[r2SCAN] MgAl2SiN4 (Pmn21): formation energy per atom = -1.50 eV atom⁻¹
[HSEsol] cubic CsNa3TiS4 (P-43m, cubic): calculated Eg^dir = 4.02 eV, calculated band-gap energy (incl. SOC) = 3.77 eV, D_calc = 2.11 g/cm^3, energy above the lowest-energy combination of other phases = 14 meV atom⁻¹
[HSE06+D3] rhombohedral Zn4BeTe5 (R3m, rhombohedral): calculated band-gap energy = 2.69 eV
[r2SCAN] rhombohedral LiSbN2 (R-3m, rhombohedral): bulk modulus = 117 GPa
[r2SCAN+U] SrY2NiO5 (Pbcm): D_calc = 5.30 g/cm^3, energy above the lowest-energy combination of other phases = 120 meV atom⁻¹
[PBEsol+DMFT at 600 K with a fixed double counting, paramagnetic] tetragonal CuCoSe2 (P-42m, tetragonal), double counting: fixed, bands: pbesol, kelvin: 600: paramagnetic DMFT band gap = 0.0 eV, correlation-induced mass enhancement calculated with DMFT = 1.68, Sommerfeld parameter γ per f.u. in dynamical mean-field theory (DMFT) = 14.6 mJ/(mol K²), largest long-time local moment (z component, paramagnetic DMFT) = 0.78 μ_B, largest DMFT instantaneous on-site magnetic moment (z component) = 1.68 μ_B
[r2SCAN] Sc5Ge2 (P-1): net magnetization = 0.00 μ_B/atom
[HSE06] rhombohedral Bi2CuGaO6 (R3, rhombohedral): formation energy per atom = -1.05 eV atom⁻¹
[r2SCAN+rVV10] rhombohedral RhVS3 (R3m, rhombohedral): D_calc = 4.86 g/cm^3, energy above the lowest-energy combination of other phases = 48 meV atom⁻¹, crystal binding energy relative to isolated atoms = 4.90 eV atom⁻¹
[r2SCAN] rhombohedral ScMgNi5 (R3m, rhombohedral): max. atomic moment = 0.73 μ_B, saturation magnetic polarisation Js = 0.16 T, abs((N_↑ − N_↓)/(N_↑ + N_↓)) at EF = 47 %
[r2SCAN] orthorhombic ZrMnGe (Pnma, orthorhombic): atomic volume = 17.1 Å^3/atom
[r2SCAN] hexagonal Ti5Si3C (P6_3/mcm, hexagonal): net magnetization = 0.00 μ_B/atom
[r2SCAN] trigonal Be17P7N3S2 (P321, trigonal): net magnetization = 0.00 μ_B/atom
[HSE06] triclinic Cu5O4 (P-1, triclinic): atomic volume = 11.1 Å^3/atom
[r2SCAN+rVV10] hexagonal tantalum monoarsenide (P-6m2, hexagonal): atomic volume = 17.2 Å^3/atom
[r2SCAN+U] trigonal Cu3Co4O7 (P3m1, trigonal): atomic volume = 10.1 Å^3/atom